PBE run on NbMo (space group Cmmm), neutral molybdenum vacancy (V_Mo), -1.5% biaxial strain in the (100) plane, 32-atom supercell finished: DOS near E_F (about ±0.4 eV) = 0.756 states/eV per atom
r2SCAN run on WP (space group P-6m2), neutral W vacancy, 36-atom cell finished: DOS near E_F (about ±0.4 eV) = 0.372 states/eV per atom
MS2 run on ordered Sn₀.₅Ge₀.₅ (space group Pmma), neutral tin vacancy (V_Sn), supercell size: 32 atoms finished: DOS near E_F (about ±0.4 eV) = 0.228 states/eV per atom
LDA run on CuAl3 (space group C2/m), neutral Cu vacancy, 48-atom cell finished: DOS near E_F (about ±0.4 eV) = 0.338 states/eV per atom
PBEsol run on C15 YIr₂, yttrium-site zirconium (Zr_Y), dopant: Zr, 12.5% (remark: doubtful: the average over energy may be far from the value at the Fermi level itself, and can even change the other way) finished: DOS near E_F (about ±0.4 eV) = 0.735 states/eV per atom
r2SCAN run on rock-salt HfN (space group Fm-3m), Nb substituting for Hf, 1 in 27 finished: DOS near E_F (about ±0.4 eV) = 0.284 states/eV per atom
LDA run on SiC (space group C2), neutral Si-on-C antisite (site 1 of 3), 30-atom cell finished: DOS near E_F (about ±0.4 eV) = 0.192 states/eV per atom
PBE run on WAs₂ (space group C2/m), neutral arsenic vacancy (V_As) (8-fold site), supercell size: 36 atoms finished: DOS near E_F (about ±0.4 eV) = 0.466 states/eV per atom
PBE run on Ta₂CN (space group P3m1) finished: DOS near E_F (about ±0.4 eV) = 0.542 states/eV per atom
PBE run on ZrZnP (space group P31m), phosphorus-site arsenic (As_P) (next to 3 Zn and 6 Zr), substituted fraction x = 1/9 finished: DOS near E_F (about ±0.4 eV) = 0.536 states/eV per atom
r2SCAN run on HfNbCN (space group R3m) finished: DOS near E_F (about ±0.4 eV) = 0.298 states/eV per atom
LDA run on TaS₂, tantalum-site indium (In_Ta) in a sheet, dopant: In, 25% finished: DOS near E_F (about ±0.4 eV) = 0.351 states/eV per atom